{"compound": "(001)-oriented Hf₂In surface", "space_group": "I4/mmm", "system": "top layer Hf, then Hf", "method": "r²SCAN", "E_vac − E_F [eV]": 4.09}
{"compound": "(110)-oriented AuSnAs surface", "space_group": "C2", "system": "top layer Sn, then Au", "method": "r2SCAN+rVV10", "E_vac − E_F [eV]": 4.23}
{"compound": "(110)-oriented full-Heusler ScPd₂Sn surface", "system": "top layer ScPd₂Sn, then ScPd₂Sn", "method": "r²SCAN", "E_vac − E_F [eV]": 4.00}
{"compound": "(110)-oriented Cu₂HgGeTe₂Se₂ surface", "space_group": "C2", "system": "top layer Hg, then Te", "method": "r2SCAN+rVV10", "E_vac − E_F [eV]": 4.89}
{"compound": "(100)-oriented ScGeO surface", "space_group": "P4/nmm", "system": "top layer a half layer of ScGeO, then ScGeO", "method": "r²SCAN", "E_vac − E_F [eV]": 3.78}
{"compound": "(001)-oriented Eu₂SiN₃ surface", "space_group": "Cmce", "system": "top layer N, then Eu", "method": "r²SCAN", "E_vac − E_F [eV]": 3.40}
{"compound": "(010)-oriented Nb₃WSe₂S₆ surface", "space_group": "Imm2", "system": "top layer Se, then S", "method": "r2SCAN+rVV10", "E_vac − E_F [eV]": 5.80}
{"compound": "(130)-oriented Sc₆GeS₄ surface", "space_group": "Cmcm", "system": "top layer a half layer of ScGe, then Sc", "method": "r²SCAN", "E_vac − E_F [eV]": 3.18}
{"compound": "(010)-oriented V₅Ge surface", "space_group": "Cmmm", "system": "top layer V, then V and V", "method": "r²SCAN", "E_vac − E_F [eV]": 4.79}
{"compound": "(103)-oriented HoMn₂Ge₂ surface", "space_group": "I4/mmm", "system": "top layer Mn, then Ge", "method": "r²SCAN", "E_vac − E_F [eV]": 3.97}
{"compound": "(101̄1)-oriented Cr₅Si₃B surface", "space_group": "P6₃/mcm", "system": "top layer Cr₂B, then CrSi", "method": "r²SCAN", "E_vac − E_F [eV]": 4.14}
{"compound": "(112̄1)-oriented ScOsGe surface", "space_group": "P6̄2m", "system": "top layer 2 Ge, then 2 Sc", "method": "r²SCAN", "E_vac − E_F [eV]": 4.11}